{"compound": "Rh5NiPt4Co4", "space_group": "Pm, monoclinic", "method": "SevenNet-l3i5 (machine-learned potential)", "ΔEf [eV/atom]": 0.0}
{"compound": "CsSnF3", "space_group": "Pnma", "system": "neutral Cs vacancy, 40-atom cell, from the pure elements", "method": "PBEsol", "formation enthalpy [eV]": 4.3}
{"compound": "PbMg2Ba2Ge", "space_group": "Imma, orthorhombic", "method": "PBEsol", "average volume per atom [Å³/atom]": 31}
{"compound": "ScHfP2", "space_group": "I41/amd", "method": "LDA", "remark": "doubtful: it includes the strain energy of another functional's geometry", "ΔEf [eV/atom]": -1.5}